[r2SCAN+rVV10] ordered TlSe0.5S0.5 (Fmmm): magnetic moment per atom = 0.00 μ_B/atom
[DFT (PBEsol)] Ga16ZnPb7Te16Se16 (P1): magnetic moment per atom = 0.00 μ_B/atom
[r2SCAN+rVV10] W4Sr7O19 (C2/m): magnetic moment per atom = 0.00 μ_B/atom
[r2SCAN meta-GGA] AgSrAs (P6_3/mmc): magnetic moment per atom = 0.00 μ_B/atom
[r2SCAN meta-GGA] Ba2ZnF6 (I4/mmm): magnetic moment per atom = 0.00 μ_B/atom
[r2SCANh] Ca6SnO8 (Fm-3m): magnetic moment per atom = 0.00 μ_B/atom
[r2SCAN meta-GGA] Pb3TiO5 (P21/m): magnetic moment per atom = 0.00 μ_B/atom
[optB86b-vdW] Sn2La4I3 (P-3m1): magnetic moment per atom = 0.00 μ_B/atom
[vdW-DF3-opt2] stannous telluride (Pnma): magnetic moment per atom = 0.00 μ_B/atom
[r2SCAN meta-GGA] pyrochlore neodymium hafnium oxide (remark: 4f moments left out): magnetic moment per atom = 0.00 μ_B/atom
[r2SCAN+rVV10] Ga2GeSe (P-4m2): magnetic moment per atom = 0.00 μ_B/atom
[r2SCAN+U] CoCu16Y7O32 (P1) (remark: the magnetic order is undecided): magnetic moment per atom = 0.07 μ_B/atom
[r2SCAN+U] NaCa8SmTi10Si10O50 (P1) (remark: 4f moments left out): magnetic moment per atom = 0.00 μ_B/atom
[r2SCAN+rVV10] Ni6SnTeSe (I4mm) (remark: the magnetic order is undecided): magnetic moment per atom = 0.03 μ_B/atom
[r2SCAN meta-GGA] Ru3CuBa12O28 (P1) (remark: the magnetic order is undecided): magnetic moment per atom = 0.07 μ_B/atom
[r2SCAN meta-GGA] ZnCuS2 (I-42d): magnetic moment per atom = 0.00 μ_B/atom